Calculated properties

formula & symmetry & case & method & remark & formation energy from the elements [eV per atom] \\
\hline
InGaTe2 & P-6m2 & - & SevenNet-l3i5 (machine-learned potential) & doubtful: it includes the strain energy of another functional's geometry & -0.33 \\
BaSrHfTiO6 & I-4 & - & DFT (PBE) & doubtful: it includes the strain energy of another functional's geometry & -3.26 \\
In2SbAs & Cm & ordered Cm structure & PBE+D3(BJ) & doubtful: it includes the strain energy of another functional's geometry & -0.11 \\
Ta2Ru2RhCo3 & C2/m & - & DFT (PBE) & doubtful: it includes the strain energy of another functional's geometry & -0.20 \\